Formula & Symmetry & Case & Method & Remark & VBM depth below vacuum [eV] \\
\hline
ordered In$_{0.8}$Ga$_{0.2}$As$_{0.6}$Sb$_{0.4}$ & Cm & (010) slab, 8.7 Å thick film & DFT-PBEsol & - & 4.76 \\
Hg3S2Te & Cc & (010) surface, 6.5 Å film & HSEsol & - & 5.83 \\
ordered GaTe$_{0.5}$Se$_{0.5}$ & - & neutral missing Te atom ($\mathrm{V_{Te}}$) in a sheet, supercell size: 32 atoms & HISS & doubtful & 5.86 \\
Sr3Al2Ge4 & C2/m & (110) surface, 7.9 Å film & DFT-r2SCAN & - & 2.95 \\
KBiO2 & C2/c & (100) surface, 9.6 Å film & DFT (LDA) & - & 5.50 \\
CeCuOTe & P4/nmm & (100) slab, 4.0 Å thick film & DFT-r2SCAN & - & 3.63 \\
cadmium mercury sulfide Cd$_{2}$HgS$_{3}$ & Cmc2$_{1}$ & (100) slab, 6.2 Å thick film & N12 & - & 5.73 \\
lead tin telluride PbSn$_{2}$Te$_{3}$ & Immm & (010) slab, 6.3 Å thick film & DFT-r2SCAN & - & 4.22 \\
AgGaP2S6 & C2 & sheet, 2 layers & r2SCAN+D3(BJ) & - & 5.99 \\
ordered In$_{0.8}$Ga$_{0.2}$P$_{0.8}$As$_{0.2}$ & Imm2 & (010) slab, 8.2 Å thick film & HISS & - & 5.78 \\
MgCd$_{2}$STe$_{2}$ & P3m1 & (11$\bar{2}$0) slab, 6.6 Å thick film & DFT (LDA) & - & 5.79 \\
mercury zinc sulfide HgZn$_{2}$S$_{3}$ & Cmc2$_{1}$ & (010) slab, 10.2 Å thick film & HSE12 & - & 6.42 \\
ordered RbCl$_{0.8}$I$_{0.2}$ & I4/mmm & (110) slab, 10.1 Å thick film & vdW-DF-cx & - & 5.56 \\
potassium gold bromide KAuBr$_{3}$ & - & thin (100)-oriented layer, around 11 Å in thickness, indices relative to the ordered structure's axes, outermost Br exchanged for Cl & optB88-vdW & - & 5.50 \\
copper gallium telluride CuGaTe$_{2}$ & - & thin (110)-oriented layer, ~8 Å thick & DFT-HSE06 & - & 5.26 \\
AgInTe2 & Pna21 & (010) surface, 13.6 Å film & r2SCAN+D3(BJ)-ATM & - & 5.29 \\
ordered Mg$_{0.5}$Hg$_{0.5}$S & R$\bar{3}$m & (11$\bar{2}$0) slab, 5.9 Å thick film & DFT-HSE06 & - & 6.15 \\
rubidium palladium hydride Rb$_{2}$PdH$_{4}$ & I4/mmm & (100) slab, 9.0 Å thick film & SOGGA & - & 4.51 \\
ordered AlP$_{0.4}$Sb$_{0.6}$ & R3m & (11$\bar{2}$0) slab, 4.2 Å thick film & rMS-RPBEl & - & 5.52 \\
Gd2Te3 & Pnma & (100) surface, 11.9 Å film & DFT-r2SCAN & - & 6.13 \\
AgSbS2 & Pnma & (100) surface, 9.3 Å film & DFT-PBEsol & - & 5.53 \\
In3GaSe3S & - & Zn substituting for Ga (next to 1 In, 1 S and 2 Se) in a sheet, 1 in 4 & DFT-HSE06 & - & 6.19 \\
Y$_{2}$GeCl$_{2}$ & R$\bar{3}$m & two-dimensional (2D) nanosheet, 2 ML & r2SCAN+D3(BJ) & - & 4.41 \\
Ca$_{2}$NH & R$\bar{3}$m & (11$\bar{2}$0) slab, 3.5 Å thick film & HISS & - & 3.31 \\